Simulation summary

1. fluorine-on-oxygen substitutional defect in amorphous indium-gallium-zinc oxide (In:Ga:Zn molar ratio of 1:3:6), on O site, pre-defect bond distances to Ga/Zn/Zn = 1.79/1.90/2.00 Å: HSE06 (relaxed in HSE06) (remark: a learned potential made the glass; not checked against measurements; one site in one model; may include the glass's own relaxation; a lower form of another sort isn't counted) Fermi level, counted upwards from the conduction band minimum, at which the ion takes two electrons and parts into a neutral O vacancy and a distant ion (charge +1) 0.08 eV
2. Cl on O's site in amorphous In-Zn oxide (In:Zn = 1:5), at an O site originally bonded to Zn at 2.00 Å, Zn at 2.11 Å, In at 2.15 Å, In at 2.21 Å: HISS (remark: a learned potential made the glass; not checked against measurements; one site in one model; may include the glass's own relaxation) Fermi level, counted upwards from the conduction band minimum, at which the ion takes two electrons and parts into a neutral O vacancy and a distant ion (charge +1) 0.10 eV
3. substitutional Cl at the O site in amorphous InGaZnO4, O site, d(Ga–O) = 1.89, 1.89 Å and d(In–O) = 2.20 Å in the defect-free cell: HISS (remark: a learned potential made the glass; not checked against measurements; one site in one model) Fermi level, counted upwards from the conduction band minimum, at which the ion takes two electrons and parts into a neutral O vacancy and a distant ion (charge +1) -0.03 eV
4. chlorine-on-oxygen substitutional defect in amorphous indium-gallium-zinc oxide (In:Ga:Zn molar ratio of 1:1:2), nearest neighbors of the original O atom: Zn (1.98 Å), In (2.11 Å), Zn (2.13 Å), In (2.21 Å): HSE06 (remark: a learned potential made the glass; not checked against measurements; one site in one model; includes a lasting rearrangement of the glass) Fermi level, counted upwards from the conduction band minimum, at which the ion takes two electrons and parts into a neutral O vacancy and a distant ion (charge +1) 0.50 eV
5. substitutional F at the O site in amorphous Ga2O3, at an O site with original Ga–O bond lengths of 1.82, 1.87 and 2.16 Å: DD-PBE0 (remark: a learned potential made the glass; not checked against measurements; one site in one model) Fermi level, counted upwards from the conduction band minimum, at which the ion takes two electrons and parts into a neutral O vacancy and a distant ion (charge +1) -0.60 eV
6. F on O's site in amorphous In-Ga oxide (In:Ga = 1:1), at an O site originally bonded to Ga at 1.84 Å, Ga at 1.86 Å, In at 2.08 Å: HISS (remark: a learned potential made the glass; not checked against measurements; one site in one model) Fermi level, counted upwards from the conduction band minimum, at which the ion takes two electrons and parts into a neutral O vacancy and a distant ion (charge +1) 0.40 eV
7. one Cl atom replacing one O atom in amorphous Ga-Zn oxide (Ga:Zn atomic ratio 1:5), O site, d(Ga–O) = 1.82, 1.84 Å and d(Zn–O) = 1.98 Å in the defect-free cell: r²SCAN (remark: a learned potential made the glass; not checked against measurements; one site in one model) Fermi level, counted upwards from the conduction band minimum, at which the ion takes two electrons and parts into a neutral O vacancy and a distant ion (charge +1) 0.20 eV
8. Cl on O's site in amorphous In-Ga-Zn oxide (In:Ga:Zn = 4:2:3), mean over sites: HSE06 (relaxed in HSE06) (remark: a learned potential made the glass; not checked against measurements; some of the neutral vacancies are shallow in r2SCAN, and may ionise in a larger cell) Fermi level, counted upwards from the conduction band minimum, at which the ion takes two electrons and parts into a neutral O vacancy and a distant ion (charge +1) 0.49 eV
9. one F atom replacing one O atom in amorphous Ga-Zn oxide (Ga:Zn atomic ratio 5:1), at an O site with original Ga–O bond lengths of 1.84, 1.88 and 1.90 Å: DD-PBE0 (remark: a learned potential made the glass; not checked against measurements; one site in one model) Fermi level, counted upwards from the conduction band minimum, at which the ion takes two electrons and parts into a neutral O vacancy and a distant ion (charge +1) -0.32 eV
10. F on O's site in amorphous In-Zn oxide (In:Zn = 1:1), at an O site originally bonded to Zn at 1.93 Å, In at 2.11 Å, In at 2.13 Å, In at 2.62 Å: DD-PBE0 (remark: a learned potential made the glass; not checked against measurements; one site in one model) Fermi level, counted upwards from the conduction band minimum, at which the ion takes two electrons and parts into a neutral O vacancy and a distant ion (charge +1) 0.34 eV
11. one Cl atom replacing one O atom in amorphous In-Ga oxide (In:Ga atomic ratio 1:2), at an O site with original Ga–O bond lengths of 1.87, 1.88 and 2.04 Å: HSE06 (remark: a learned potential made the glass; not checked against measurements; one site in one model) Fermi level, counted upwards from the conduction band minimum, at which the ion takes two electrons and parts into a neutral O vacancy and a distant ion (charge +1) 0.59 eV
12. fluorine-on-oxygen substitutional defect in amorphous indium-gallium-zinc oxide (In:Ga:Zn molar ratio of 5:1:3), O site originally coordinated by Zn (2.10 Å) and three In (2.10, 2.12 and 2.33 Å): HSE06 (relaxed in HSE06) (remark: a learned potential made the glass; not checked against measurements; one site in one model) Fermi level, counted upwards from the conduction band minimum, at which the ion takes two electrons and parts into a neutral O vacancy and a distant ion (charge +1) 0.71 eV
13. F on O's site in amorphous In-Ga-Zn oxide (In:Ga:Zn = 3:2:1), at an O site originally bonded to Zn at 2.01 Å, In at 2.04 Å, In at 2.10 Å: r²SCAN (remark: a learned potential made the glass; not checked against measurements; one site in one model) Fermi level, counted upwards from the conduction band minimum, at which the ion takes two electrons and parts into a neutral O vacancy and a distant ion (charge +1) 0.72 eV
14. F on O's site in amorphous In-Zn oxide (In:Zn = 1:2), at an O site originally bonded to Zn at 1.96 Å, Zn at 2.03 Å, In at 2.06 Å, In at 2.46 Å: HSE06 (relaxed in HSE06) (remark: a learned potential made the glass; not checked against measurements; one site in one model) Fermi level, counted upwards from the conduction band minimum, at which the ion takes two electrons and parts into a neutral O vacancy and a distant ion (charge +1) 0.65 eV
15. Cl on O's site in amorphous Ga-Zn oxide (Ga:Zn = 1:1), at an O site originally bonded to Ga at 1.79 Å, Zn at 1.90 Å, Zn at 1.95 Å: DD-PBE0 (remark: a learned potential made the glass; not checked against measurements; one site in one model) Fermi level, counted upwards from the conduction band minimum, at which the ion takes two electrons and parts into a neutral O vacancy and a distant ion (charge +1) -0.85 eV
16. one F atom replacing one O atom in amorphous In-Zn oxide (In:Zn atomic ratio 2:1), on O site, pre-defect bond distances to Zn/In/In = 1.90/2.05/2.08 Å: r²SCAN (remark: a learned potential made the glass; not checked against measurements; one site in one model; includes a lasting rearrangement of the glass) Fermi level, counted upwards from the conduction band minimum, at which the ion takes two electrons and parts into a neutral O vacancy and a distant ion (charge +1) 0.86 eV